Calculated properties

1. tetragonal CoIn₆ [P4/mmm, #123], -2% uniaxial strain along [100]: HSE06 V/N 22.9 Å³ per atom
2. CdI2-type magnesium iodide [P3̄m1, #164]: HSE06@PBE calculated band gap 4.45 eV